DFT results

| formula | system | theory | remark | energy of the transition state less that on the clean surface, both relative to the gas [eV] |
|---|---|---|---|---|
| surface reaction RuOF4_ads → RuOF3_ads + F_ads on Ru(0001) with 15.7 × 10¹⁴ cm⁻² of preadsorbed Zn | 1.02 nm² cell | rev-vdW-DF2 | this method missed its lab check on clean surfaces' barriers; the barrier may be far too high, as the path may not begin at the reactant's lowest pose; it binds differently on the clean surface | 2.00 |